Computed values

r²SCAN gives cleavage along the (211) plane of Si (Fd3̄m) (a cut that shares one atomic plane's atoms between the two sides) a longitudinal elastic constant normal to the plane of 198 GPa.
ωB97M-V/SMD//B3LYP-D4 predicts that Si-C cleavage by OH⁻(aq) in SiF₃-CH₂SiH₃ (cluster model for SiC or SiCO) (3 further explicit waters, etchant at 1 mol/L, associative path) (remark: this method missed its lab check) has a relative Gibbs energy of the pre-reactive complex (25 °C, separated reactants as zero) of 29.9 kJ mol⁻¹, a relative Gibbs energy of the intermediate adduct (25 °C, separated reactants taken as zero) of -57.3 kJ mol⁻¹, a Gibbs energy of the second transition state relative to the separated reactants (Si-O forms, Si-C breaks and H transfer, 25 °C) of 80.3 kJ/mol and a ΔG(separated reactants → product complex) at 25 °C of -147.9 kJ mol⁻¹.
harmonic transition-state theory on r²SCAN+rVV10//rev-vdW-DF2 gives the surface step C₂H₄(ads) → CH₂CH(ads) + H(ads) on CsCl-structured RuSi(110) with mixed Ru/Si termination (remark: the same calculation in rev-vdW-DF2 missed its lab check on barriers) a log10 of the forward rate constant in s⁻¹ at 200 °C of 3.8, a log10 of the forward rate constant in s⁻¹ at 300 °C of 5.3, a log10 of the forward rate constant in s⁻¹ at 400 °C of 6.4, a log10 k_b (s⁻¹ per site, unit coverages) at 300 °C of 6.5 and a log10 γ at 300 °C, γ = reaction probability per gas-surface collision of -2.1.
r²SCAN gives fluorine incorporated in place of oxygen in a low-density amorphous InGaZnO₄ network (mass density 5.53 g/cm³) (charge -1, as a fluoride ion, with two electrons trapped near it, with F bonded to Ga at 1.92 Å, In at 2.20 Å, In at 2.39 Å) (remark: a learned potential made the glass) a highest harmonic frequency from a partial Hessian of the defect atoms only of 425 cm^-1 and an AIM charge q(F) of that atom of -0.80 e.